| Compound | Space group | System | Functional | Remark | Result |
|---|---|---|---|---|---|
| LaCoNiAs2 | I-4m2 | -3% uniaxial strain along [001] | hybrid DFT (HSE06) | - | density of states within about 0.2 eV of the Fermi level 0.371 states/eV per atom; spin polarisation near the Fermi level 0.45 %; largest spin moment on one atom 1.855 μB |
| CMoN5Ta5 | P3m1 | - | hybrid DFT (HSE06) | - | computed band gap 0.00 eV |
| P2SiZn | P-4m2 | - | LAK | - | volume 19.4 Å³ per atom |
| Cl6IrK2Li | I4/m | - | DFT (PBEsol) | - | elastic constant C33 34.73 GPa; elastic constant C44 7.80 GPa; Poisson's ratio (Hill average) 0.341; longitudinal speed of sound in a polycrystal 3.360 km/s; transverse speed of sound in a polycrystal 1.651 km/s; elastic Debye temperature 194.8 K |
| CuGaLaNi | R3m | - | r2SCAN+rVV10 | - | volume 18.6 Å³ per atom |
| GaPtSi | P4/nmm | - | MS2 | doubtful: it includes the strain energy of another functional's geometry | formation energy -0.45 eV per atom |
| CdPb3Sn2Se4Te2 | C2 | - | evGW0@r2SCAN | - | computed band gap 0.31 eV |
| GaTi2 | I4/mmm | - | N12 | - | density of states within about 0.2 eV of the Fermi level 0.895 states/eV per atom; mean Fermi velocity 2.576 10⁵ m/s |